MACE-MPA-0 (machine-learned potential) predicts that Sc2LaNC2 (P-3m1) (lattice fixed to that of LaSc2NO2) (remark: without LO-TO splitting) has a highest phonon wavenumber at q = 0 (without LO–TO splitting) of 526 cm^-1.
r2SCAN predicts that ScAl3C3 (P63/mmc) (remark: without LO-TO splitting) has a highest phonon wavenumber at q = 0 (without LO–TO splitting) of 836 cm^-1.
r²SCAN+D3(BJ) gives Nb2Zr2CN (P2/m) (remark: without LO-TO splitting) a highest phonon wavenumber at q = 0 (without LO–TO splitting) of 640 cm^-1.
PBEsol predicts that D022 TaAl3 (I4/mmm) (+1.5% shear strain between [100] and [001]) (remark: without LO-TO splitting) has a highest phonon wavenumber at q = 0 (without LO–TO splitting) of 360 cm^-1.
PET-OMat-S (machine-learned potential) gives Cu2NiSc3 (Cmmm) (+3% biaxial strain parallel to (001)) (remark: without LO-TO splitting) a highest phonon wavenumber at q = 0 (without LO–TO splitting) of 214 cm^-1.
PET-OMAD-S (machine-learned potential) predicts that ordered Ba0.5Ca0.5S (R-3m) (remark: without LO-TO splitting) has a highest phonon wavenumber at q = 0 (without LO–TO splitting) of 243 cm^-1.
Stillinger-Weber (force field) gives Zn4Cd4S7Se (P3m1) (remark: without LO-TO splitting) a highest phonon wavenumber at q = 0 (without LO–TO splitting) of 448 cm^-1.
PBEsol gives pyrite-type GeN2 (Pa-3) (+1.5% biaxial strain in the (001) plane, other dimensions held) (remark: without LO-TO splitting) a highest phonon wavenumber at q = 0 (without LO–TO splitting) of 967 cm^-1.
PET-OMAD-S (machine-learned potential) predicts that Mn3Fe (Pm-3m) (remark: without LO-TO splitting) has a highest phonon wavenumber at q = 0 (without LO–TO splitting) of 221 cm^-1.
PET-OMAD-S (machine-learned potential) predicts that PdTa3 (Cmmm) (remark: without LO-TO splitting) has a highest phonon wavenumber at q = 0 (without LO–TO splitting) of 187 cm^-1.
HSE06 predicts that GaZnTiTa (I-4m2) (remark: without LO-TO splitting) has a highest phonon wavenumber at q = 0 (without LO–TO splitting) of 273 cm^-1.
GAM gives SrLiSb (P4/nmm) (remark: without LO-TO splitting) a highest phonon wavenumber at q = 0 (without LO–TO splitting) of 367 cm^-1.
GAM gives CaTlO6Cl (P312) (remark: without LO-TO splitting) a highest phonon wavenumber at q = 0 (without LO–TO splitting) of 655 cm^-1.
MACE-MPA-0 (machine-learned potential) predicts that Al6Ti2Y (P6/mmm) (remark: without LO-TO splitting) has a highest phonon wavenumber at q = 0 (without LO–TO splitting) of 438 cm^-1.
PBEsol gives SnTaBa2O6 (P4/mmm) (remark: without LO-TO splitting) a highest phonon wavenumber at q = 0 (without LO–TO splitting) of 654 cm^-1.
LDA gives Cd2Hg2Se3Te (Pm) (+1.5% biaxial strain parallel to (100)) (remark: without LO-TO splitting) a highest phonon wavenumber at q = 0 (without LO–TO splitting) of 191 cm^-1.